formula & space group & case & functional & remark & result \\
\hline
reaction Ir(Me-amd)(CO)2* → Ir(CO)2* + Me-amd* on Ir(111) & - & Me-amd: N,N'-dimethylacetamidinate & RPBE//rev-vdW-DF2 & this method puts whole depositions too far uphill & ΔE of reaction with adsorbates at infinite separation -0.07 eV \\
an extra Al atom in organosilicate glass (SiCOH) with two methyl groups to three Si & - & charge +1, Fermi level at mid-gap, mean over cells' lowest sites & r2SCAN+rVV10 on r2SCAN geometries & not checked against measurements; the glass is a bond-switching model & dissolution energy relative to bulk Al 0.63 eV; solution energy relative to a free Al atom -3.11 eV \\
the reaction TaCp(CO)4* → TaCp(CO)3* + CO* on Si-terminated TaSi2(10-12) & - & - & harmonic transition-state theory on RPBE//rev-vdW-DF2 & the surface itself rearranges; no saddle, and the path may rise further; the reactant is unbound in this method, so this means little & lg(k$_{fwd}$/s⁻¹) at 200 °C 8.5; lg(k$_{fwd}$/s⁻¹) at 300 °C 9.0; lg(k$_{fwd}$/s⁻¹) at 400 °C 9.4 \\
hydroxylated monoclinic ZrO$_{2}$($\bar{1}$11) with 4.5 bridging OH nm⁻² & - & reaction C5H7O2* + H2 → Hacac + H* at a full inhibitor layer of acetylacetone (enol) (bound by Hacac + OH* → C5H7O2* + H2O; 3.0 per nm²), 1.33 nm² periodic slab model & r2SCAN+rVV10 & this method missed its lab check on layers' densities and losses & activation energy from the adsorbed state 2.27 eV; E$_{TS}$ relative to the separated reactants 2.19 eV; ΔE$_{rxn}$ (separated reactants → adsorbed products) 1.94 eV; overall energy change of reaction from isolated reactants to isolated products 2.74 eV; energy required to desorb the gaseous product 0.80 eV \\
near-interfacial V_O defect with one S atom added, a-SiO$_{2}$ on a-InGaZnO$_{4}$, model #2 & - & z = 1.3 Å into amorphous InGaZnO$_{4}$, with z = 0 at interface 2 & TASK & one site in one model; shallow levels aren't counted; includes a wider rearrangement of the stack; its depth differs with its charge & stable charge state at the a-InGaZnO$_{4}$ VBM 4 e; stable charge state with the Fermi level at the conduction band minimum of a-InGaZnO$_{4}$ 0.00 e \\
S–Ag pair (neutral atoms, isolated) & - & state: lowest found, energy reference: free atoms & scalar-relativistic LDA & not checked against measurements & potential energy of interaction with the atoms 0.25 Å apart 8035.4 eV; potential energy of interaction with the atoms 0.3 Å apart 5337.5 eV; potential energy of interaction with the atoms 0.35 Å apart 3700.8 eV; potential energy of interaction with the atoms 0.4 Å apart 2586.2 eV; potential energy of interaction with the atoms 0.45 Å apart 1852.9 eV; potential energy of interaction with the atoms 0.5 Å apart 1363.6 eV \\
YAuAl & No. 62 & after r2SCAN structural relaxation, unit cell with b < a < c & HSE06 & - & product of bulk resistivity and electron mean free path for current along a, with constant mean free path 25.9 ×10⁻¹⁶ Ω m²; ρλ along the b axis at constant λ 11.7 ×10⁻¹⁶ Ω m²; (ρ₀λ)_c, constant mean free path 23.9 ×10⁻¹⁶ Ω m²; ρ$_{0λ}$ from the directionally averaged conductivity in the constant-mean-free-path approximation 18.1 ×10⁻¹⁶ Ω m² \\
reaction Zn(iPr-amd)(C2H5)* → Zn(C2H5)* + iPr-amd* on Cu(111) & - & iPr-amd: N,N'-diisopropylacetamidinate & harmonic transition-state theory on optB88-vdW//rev-vdW-DF2 & the same calculation in rev-vdW-DF2 missed its lab check on barriers & lg(k$_{fwd}$/s⁻¹) at 200 °C 12.7; lg(k$_{fwd}$/s⁻¹) at 300 °C 12.7; lg(k$_{fwd}$/s⁻¹) at 400 °C 12.7; lg(k$_{rev}$/s⁻¹) at 300 °C, site-normalised, unit coverages 10.2; log10 of the fraction of gas-phase collisions with the surface that lead to reaction at 300 °C 0.0 \\
amorphous indium gallium zinc oxide with an atomic ratio of In:Ga:Zn = 1:3:6 & - & Zn atom (bonded to 4 O; 2.63 Å from the defect) at interstitial H (charge -1; as a hydroxyl; nearest metals Zn at 2.5 Å, Ga at 2.5 Å, In at 2.6 Å, Zn at 2.6 Å and Zn at 2.9 Å) & r2SCAN & not checked against measurements; a learned potential made the glass; metals trap two of the electrons, and in HSE06 such forms are almost never as stable as charge +1; includes a lasting rearrangement of the glass; without the cell's charged background, about 0.2 eV higher per unit of positive charge; with the core hole its sign may differ & initial-state Zn 1s core-level binding energy shift relative to the Zn average in the defect-free film -0.37 eV; Zn 1s BE shift (initial state only, same atom, defective minus pristine) -0.21 eV \\
amorphous SiC:H dielectric whose H atomic fraction is 42% (represented by Si$_{40}$C$_{44}$H$_{60}$) & - & reaction Si-CH3 + NH3 → Si-NH2 + CH4 of one molecule with one Si-CH3 bond, at one 1.86 Å bond picked for a low product, with the attacked Si bonded to 4 C, and the leaving C to 3 H and 1 Si at angles of 107°, 113° and 114° to the bond & rev-vdW-DF2 on r2SCAN+rVV10 geometries & not checked against measurements; the glass is a bond-switching model & encounter complex energy relative to the infinitely separated molecule and glass 0.54 eV \\
Cr on Te's site in free-standing monolayer 2H-MoTe2 & - & - & HSE06 & a hybrid suits the metal reservoir poorly; a lower bound, as the guest's own compounds aren't counted; not checked against measurements & neutral dopant formation energy in Mo-rich conditions with bcc Cr as the dopant reference 2.27 eV; neutral dopant formation energy in Te-rich conditions with bcc Cr as the dopant reference 2.77 eV \\
LaAl & No. 63 & r²SCAN geometry, cell setting with c < b < a & HSE06 & - & product of bulk resistivity and electron mean free path for current along a, with constant mean free path 60.0 ×10⁻¹⁶ Ω m²; ρλ along the b axis at constant λ 41.0 ×10⁻¹⁶ Ω m²; (ρ₀λ)_c, constant mean free path 30.3 ×10⁻¹⁶ Ω m²; ρ$_{0λ}$ from the directionally averaged conductivity in the constant-mean-free-path approximation 40.5 ×10⁻¹⁶ Ω m² \\